DFT results

formula & system & method & remark & vacuum level of the positively polarized surface relative to the negatively polarized surface [eV] \\
\hline
a free-standing (001) film of 3 cation layers cut from polar orthorhombic (Pca21) HfO2 & polar axis c, bare & PBEsol on r2SCAN+rVV10 geometries & not checked against measurements; it may have no barrier to the lower form; only metastable & -2.39 \\
freestanding (001)-oriented ZrO$_2$ thin film 6 cation layers thick, cut from the ferroelectric orthorhombic Pca2_1 phase & slab at -3% equibiaxial strain, polar axis along [001], coverage of 1 OH⁻ (positive face) and 1 H⁺ (negative face) per 25 Å² & r2SCAN+rVV10 & not checked against measurements; sensitive to the arrangement of H & -0.76 \\